First-principles data

formula, symmetry, functional, formation energy from the elements [eV per atom]
Al2WO6 (aluminum tungsten oxide), P4_2/mnm, r²SCAN+U, -2.9